Simulation summary

hydroxylated α-Al2O3(0001), with 5.1 terminal OH and 5.1 bridging OH per nm², O atom (bonded to C, and to Al of the surface) of intact adsorbed acetic acid, coverage 0.73 per nm² by PBEsol ΔSCF on r2SCAN+rVV10 geometries (remark: a bond of the surface opens) => O 1s BE (vs. E<sub>vac</sub> of the adsorbate-free surface, one-point calibration to experiment) 539.25 eV, O 1s binding energy shift relative to the substrate peak 2.74 eV
α-cristobalite SiO<sub>2</sub>(101) with 4.9 Q³ silanols/nm², surface O atom (bonded to Si, and to Si of the adsorbate; level with the adsorbate-free surface's top heavy atom) beside the adsorbed product of the step O-SiMe2(OMe)* + O3 → O-SiMe(OMe)(OOOMe)* (earlier: SiMe2(OMe)2 binds at O-H and loses OMe as MeOH), coverage 0.61 per nm² by PBEsol ΔSCF on r2SCAN+rVV10 geometries (remark: its lab check passed, but had no case like this; the product may have lower forms) => O 1s BE (vs. E<sub>vac</sub> of the adsorbate-free surface, one-point calibration to experiment) 538.06 eV, O 1s binding energy shift relative to the substrate peak 0.12 eV
hydroxyl-covered anatase TiO<sub>2</sub>(001) with a terminal OH density of 4.7 × 10¹⁴ cm⁻², surface O atom (bonded to 2 Ti, and to Si of the adsorbate; 1.1 Å below the adsorbate-free surface's top heavy atom) beside intact adsorbed trisilylamine, coverage 0.78 per nm² by PBEsol ΔSCF on r2SCAN+rVV10 geometries (remark: its lab check passed, but had no case like this; the real surface's full reconstruction is left out) => O 1s BE (vs. E<sub>vac</sub> of the adsorbate-free surface, one-point calibration to experiment) 536.51 eV, O 1s binding energy shift relative to the substrate peak 0.83 eV
hydroxylated monoclinic HfO2(-111), with 2.3 terminal OH and 2.3 bridging OH per nm², surface O atom (bonded to 2 Hf, and to Nb of the adsorbate; 0.6 Å below the adsorbate-free surface's top heavy atom) beside intact adsorbed NbCl5, coverage 0.76 per nm² by HSE06 ΔSCF on r2SCAN+rVV10 geometries (remark: its lab check passed, but had no case like this; a bond of the surface opens) => O 1s BE (vs. E<sub>vac</sub> of the adsorbate-free surface, one-point calibration to experiment) 536.00 eV, O 1s binding energy shift relative to the substrate peak 0.80 eV
clean monoclinic ZrO<sub>2</sub>(-111) surface, surface O atom (bonded to 2 Zr, and to Ta of the adsorbate; 0.1 Å above the adsorbate-free surface's top heavy atom) beside reacted Ta(NtBu)(NEt2)3 (split into C12H29N3Ta (on O and Zr) and C4H10N (on Zr)), coverage 0.56 per nm² by HSE06 ΔSCF on r2SCAN+rVV10 geometries (remark: its lab check passed, but had no case like this; other products may be lower) => O 1s BE (vs. E<sub>vac</sub> of the adsorbate-free surface, one-point calibration to experiment) 536.03 eV, O 1s binding energy shift relative to the substrate peak 0.85 eV